{"compound": "Co2FeGa3", "space_group": "P4/mmm, No. 123", "method": "SevenNet-0 (machine-learned potential)", "minimum optical phonon frequency ω_min at the Γ point (imaginary modes negative) [1/cm]": 105.3}
{"compound": "AgCu2O10S2", "space_group": "C2/m, No. 12", "system": "ε = -3% along [010], all other strain components zero", "method": "r²SCAN", "reflectivity at 589 nm [%]": 12.57, "real refractive index (589 nm)": 1.095, "Im(ñ) at 589 nm": 0.788, "real refractive index (193 nm)": 1.779, "Im(ñ) at 193 nm": 0.131}